* In$_{3}$P$_{2}$As [No. 44]: r2SCAN average volume per atom 26.6 Å³ per atom
* PbSnGe$_{4}$ [No. 8]: LDA average volume per atom 25.9 Å³ per atom